First-principles data

Task: estimate the r2SCAN+rVV10 result for one Cd atom on free-standing monolayer 1H-WSe2 with two neighbouring empty Se columns (at the transition state for passing through).
Answer: out-of-plane distance from the centre plane of the sheet 3.77 Å, Bader effective charge of Cd, positive for electron loss 0.06 e, μ_Cd (Hirshfeld) 0.00 μ_B, net magnetic moment (spin) 0.0 μ_B, minimum Cd–Se distance 3.60 Å and minimum Cd–W distance 4.05 Å

Q: What does r2SCAN meta-GGA give for an In atom (with a share of the trapped electrons; neighbours O at 2.11, 2.13 and 2.25 Å; nearest metal In at 2.80 Å; 1.73 Å from the defect) at an O vacancy (charge 0; the missing O was bonded to 3 In; nearest metals In at 1.7 Å, In at 2.3 Å, In at 2.5 Å, In at 3.0 Å and In at 3.2 Å) in amorphous oxide of In and Zn in the atomic ratio 2:1 (remark: such values missed their lab check, which had only other elements; a learned potential made the glass; the structure isn't a minimum in HSE06)?
A: The ¹¹⁵In nuclear quadrupole coupling constant (C_Q) is -269 MHz and the electric-field-gradient (EFG) asymmetry η is 0.74.

Task: estimate the r2SCAN+rVV10 result for MoO2Cl2 adsorbed on H-terminated Ge(111), with one H on each top Ge atom (intact molecule, surface coverage 0.80 nm^-2).
Answer: shortest non-bonded adsorbate Mo to surface H distance 2.59 Å, largest adsorption-induced change in Mo-Cl bond length 0.008 Å and largest adsorption-induced change in Mo-O bond length 0.006 Å

Task: estimate the r2SCAN with a full core hole result for an O atom (neighbours Ga at 1.86 Å (which has 4 O), Ga at 1.88 Å (5 O), In at 2.22 Å (6 O)) in amorphous InGaZnO4 cooled from the melt at 270 K/ps (no defects, quench #7, broadening = 1 eV, energy calibrated to expt. ZnO peak) (remark: not checked against measurements; a learned potential made the glass).
Answer: oxygen K-edge photoabsorption cross section at peak 1 of 3 1.54 Mb, O K-edge XANES peak height (absolute cross section, 2nd of 3 peaks) 0.67 Mb and O K-edge XAS peak height (absolute cross section, 3rd of 3 peaks) 0.43 Mb

Q: What does r2SCAN meta-GGA give for Sb_Zr in a-Ni50Zr50 (average over sites) (remark: not checked against measurements; a learned potential made the glass; only 2 sites gave a value)?
A: The E_f of the substitutional defect relative to bulk Sb and bulk Zr is -0.71 eV.

Q: What does r2SCAN+rVV10//rev-vdW-DF2 give for the reaction NH* → H* + N* on Al/Co-terminated CoAl(110) precovered with 6.6 AlCl per nm² (0.91 nm² cell) (remark: the same calculation in rev-vdW-DF2 missed its lab check on clean surfaces' barriers; the barrier may be too high, as the path starts above the reactants' lowest state; the layer rearranges into a higher form than its reference, and a lower one may exist; the slab's lower magnetic state isn't used)?
A: The activation energy from the adsorbed reactant is 1.80 eV, the reverse activation barrier from the separately adsorbed products is 1.71 eV and the ΔΔE_TS (covered − clean, each vs. gas phase) is 0.63 eV.

Q: What does r2SCAN+rVV10 give for a C atom (in CHO2, which has no bond to the surface; bonded to H and 2 O) of reacted HCOOH (split into CHO2 (with no bond to the surface) and H (on N)) on GaN(0001) with three NH2 and one NH3 per four outermost Ga atoms, one on each (adsorbed at a surface density of 0.95 × 10¹⁴ per cm²) (remark: the slab has an unscreened polarization field; other products may be lower)?
A: The carbon–hydrogen bond length is 1.11 Å, the shortest C-O bond distance is 1.24 Å, the longest C–O bond is 1.28 Å and the height above the topmost non-hydrogen atom of the adsorbate-free surface is 2.7 Å.

Task: estimate the PBEsol at r2SCAN's lattice result for N on O's site next to a vacancy of Al in α-Al2O3 (space group R-3c) (charge -1, C1 symmetry).
Answer: N–O bond length at the defect 1.423 Å

Task: estimate the r2SCAN meta-GGA result for a free-standing 1.19 nm thick (110) film of cubic ScAl (space group Pm-3m) (at 300 K, for charge transport in the [1-10] direction in a slab of 5 atomic planes) (remark: not checked against measurements).
Answer: width-normalized ballistic conductance 5.58 G₀/nm, specific ballistic conductance Gb/A 0.362 ×10¹⁵ S/m², ballistic G/A as a fraction of the bulk value 0.937 and ratio of electrical conductivity to that of the bulk for a common constant relaxation time 0.701

Task: estimate the HSE06 on r2SCAN geometries result for MgZnO2 (Pmc21) with Hf on 6.25% of the Zn sites (1.3×10²¹ cm⁻³) (ordered alloy, periodic array of neutral dopants, at the undoped r2SCAN lattice, no spin-orbit coupling) (remark: not checked against measurements).
Answer: mean E − E_VBM of the Hf d level in the CB 7.44 eV, energy above the valence band edge of the bottom of the conduction-band Hf d level 7.00 eV, top of the Hf-derived d level resonant in the conduction band, referenced to Ev 8.06 eV, fractional occupation of the Hf d level in the conduction band 0.0 % and fraction of the conduction-band Hf d level localized on Hf 46 %

Task: estimate the r2SCAN meta-GGA result for cleavage through a sheet of Re on Mo sites in the (100) plane of Mo (space group Im-3m) (2.52 Re per nm² or 1 per 4 primitive cells of the plane, neutral cell, cut between atomic planes 1.58 Å apart) (remark: r2SCAN probably overstates the clean faces' magnetism).
Answer: unrelaxed separation energy at an opening displacement of 0.25 Å 0.416 J/m2, unrelaxed separation energy at an opening displacement of 0.45 Å 1.147 J/m2, unrelaxed separation energy at an opening displacement of 0.65 Å 2.000 J/m2, unrelaxed separation energy at an opening displacement of 0.9 Å 3.073 J/m2, unrelaxed separation energy at an opening displacement of 1.4 Å 4.855 J/m2 and unrelaxed separation energy at an opening displacement of 2.2 Å 6.497 J/m2

Q: What does HISS give for substitutional N on the O site in amorphous Ga-Zn-O (Ga:Zn = 2:1) (on a host O site, original nearest neighbours Ga (1.83 Å), Ga (1.84 Å) and Zn (2.02 Å)) (remark: a learned potential made the glass; not checked against measurements, and a related check on crystals missed; a single hole may be bound too weakly; one site in one model)?
A: The effective correlation energy U_eff is 1.46 eV.

Q: What does PBEsol ΔSCF on r2SCAN+rVV10 geometries give for a W atom (bonded to 6 Cl, and to Ir of the surface) of intact adsorbed WCl6 on pristine iridium (111) substrate (adsorbed at a surface density of 0.98 × 10¹⁴ per cm²) (remark: its lab check passed, but had no case like this; its calibration, in a metal, may not carry over; at best metastable, as a reacted form is lower; less sure for a transition metal in a compound)?
A: The W 4f7/2 core-level binding energy relative to EF (calibrated against one experimental peak) is 32.97 eV.

Q: What does HSE06 hybrid DFT give for interstitial H near the interface of orthorhombic Hf0.5Zr0.5O2(100) on amorphous SiO2 (6.2 Å into the orthorhombic Hf0.5Zr0.5O2 from interface 2, bonded to 1 O at charge +1, bonded to 1 Hf + 1 Zr at charge -1) (remark: one site in one model; its depth differs with its charge; this method missed its lab check; includes rebonding)?
A: The ΔQ = (Σ mi ΔR_i²)^½ between charge states +1 and -1 is 7.4 amu^½ Å.

Task: estimate the GGA-PBEsol result for the band of the scissor of SiH2 bonded to N and O (one mode per cell) at the reacting site after the step O-SiMe3* + SiH2(NEt2)2 → O-SiH2(NEt2)* + SiMe3(NEt2) (earlier: SiMe3(NMe2) binds at O-H and loses NMe2 as HNMe2) on α-cristobalite SiO2(101) with 4.9 single silanols per nm² (1.6 nm² cell) (remark: such values missed their lab check in r2SCAN+rVV10; the product may have lower forms).
Answer: ν̃_harm 913 cm⁻¹

Task: estimate the PBEsol on r2SCAN geometries result for dissolved Sn in HfB2 (space group P6/mmm) (rich limits set by the pure elements or spontaneous vacancies, ignoring other compounds) (remark: the same calculation in r2SCAN missed its lab check; may not be converged with the cell's size; this route is in doubt).
Answer: activation energy for Hf-vacancy-mediated diffusion at equilibrium under Hf-rich conditions, referenced to the most stable site 11.09 eV and equilibrium activation energy for diffusion by the Hf vacancy mechanism, relative to its most stable site (B-rich limit) 7.10 eV